Simulation summary

1. C (space group Fd-3m), Ag on C's site, charge 0, spin 3/2, about Td symmetry, nucleus: C with 4 C at 1.52 to 1.55 Å, 3.93 Å from the atom with the most spin, mean of 12 alike: HSE06 A(¹³C) principal value (smallest in magnitude) 10.1 MHz, principal ¹³C hyperfine coupling constant of intermediate magnitude 10.1 MHz, largest-magnitude principal component of the carbon-13 HFC tensor 14.5 MHz, core-polarization contribution to the ¹³C isotropic hyperfine coupling constant -1.22 MHz
2. 3C-SiC, B_Si–C_Si center, 3C polytype, charge 0, spin 1/2, about Cs symmetry, nucleus: C with 1 B at 1.64 Å and 3 Si at 1.90 to 1.91 Å, 3.18 Å from the atom with the most spin, mean of 2 alike: HSE06 A(¹³C) principal value (smallest in magnitude) 5.80 MHz, principal ¹³C hyperfine coupling constant of intermediate magnitude 6.01 MHz, largest-magnitude principal component of the carbon-13 HFC tensor 14.7 MHz, core-polarization contribution to the ¹³C isotropic hyperfine coupling constant -2.75 MHz